First-principles data

Compound & Space group & System & Functional & Average nearest-neighbor distance [Å] & Extent of the slab's atomic coordinates along the surface normal [Å] & Minimum atomic pair distance r$_{min}$ [Å] \\
\hline
K$_2$MoO$_2$S$_2$ (potassium dithiomolybdate) & C2/c, No. 15 & (001) face, thickness t = 4.1 Å & HSE06 & 2.155 & 3.354 & 1.742 \\
(11-20) O1 Sc3 surface & P6$_3$22, No. 182 & thickness t = 5.6 Å & r2SCAN & 2.133 & 4.421 & 2.043 \\
(010) Hf1 Nb2 P1 surface & Cmcm, No. 63 & thickness t = 9.8 Å & r2SCAN & 2.581 & 8.664 & 2.526 \\
(001) Nb2 Sn1 surface & I4/mmm, No. 139 & thickness t = 9.1 Å & r2SCAN & 2.753 & 7.071 & 2.718 \\
(010) Cs2 Pb1 S4 Zn2 surface & C2/m, No. 12 & thickness t = 8.1 Å & HSE06 & 2.591 & 6.475 & 2.193 \\
(100) Be1 Ge1 N2 surface & Pna2$_1$, No. 33 & thickness t = 7.7 Å & HSE06 & 1.690 & 5.970 & 1.563 \\
(10-10) Al1 Ni1 Zr1 surface & P-62m, No. 189 & thickness t = 11.8 Å & r2SCAN & 2.537 & 10.49 & 2.425 \\
(010) Al1 Mg2 Pt3 surface & Cmmm, No. 65 & thickness t = 12.3 Å & r2SCAN & 2.648 & 10.72 & 2.540 \\